When a 2D sheet of monoclinic Nb₂Sn₃S₇Se₃ (No. 8) (number of layers: 2) is calculated with r2SCAN, the VBM depth below vacuum is 5.7 eV. We ran r²SCAN+D3(BJ)-ATM on a tetragonal NaAlSe₂(100) slab (No. 140) (15.1-Å-thick slab) and found that its VBM depth below vacuum is 6.4 eV. We ran HSE06 on the (100) surface of InAl2P2As (I-4m2) (6.0 Å film) and found that its VBM depth below vacuum is 5.8 eV. When a monoclinic PbGe₂F₆(010) slab (No. 12) (13.9-Å-thick slab) is calculated with LDA, the VBM depth below vacuum is 6.1 eV. We ran HSE12+SOC on an orthorhombic ordered In₀.₅Ga₀.₅As₀.₅Sb₀.₅(110) slab (No. 17) (13.0-Å-thick slab) and found that its VBM depth below vacuum is 5.0 eV. When a monoclinic PbCd₂ZnSe₄(010) slab (No. 8) (4.2-Å-thick slab) is calculated with N12, the VBM depth below vacuum is 5.2 eV. When a tetragonal Cs₂TeCl₄Br₂(100) slab (No. 139) (11.3-Å-thick slab) is calculated with HSE06, the VBM depth below vacuum is 6.8 eV. When a tetragonal CdSiSb₂(110) slab (No. 122) (6.7-Å-thick slab) is calculated with PBEsol, the VBM depth below vacuum is 4.8 eV.